When europium oxysulfate [#15] is calculated with PBE, the magnetic moment per atom is 1.3 μB/atom.
We ran LAK on cesium manganese bromide [#194] (remark: in its own antiferromagnetic order) and found that its magnetic moment per atom is 0.0 μB/atom.
When Mn2Ti [#194] is calculated with optB86b-vdW, the magnetic moment per atom is 0.0 μB/atom.
We ran r2SCAN+rVV10 on spinel MnFe2O4 [Fd-3m] and found that its magnetic moment per atom is 0.7 μB/atom. In experiments on it, the saturation moment per atom is 0.657 μB (spinel, approximate).
When half-Heusler SnIrMn is calculated with B3LYP (remark: in its own antiferromagnetic order), the magnetic moment per atom is 0.0 μB/atom.
When cubic Laves phase Co2Hf is calculated with AM05, the magnetic moment per atom is 0.1 μB/atom.
We ran vdW-DF2 on Mn2Al3Si3O14H3 [#11] (remark: in its own antiferromagnetic order) and found that its magnetic moment per atom is 0.0 μB/atom.
We ran r2SCAN+rVV10 on Pb3Y5 [#193] and found that its magnetic moment per atom is 0.0 μB/atom.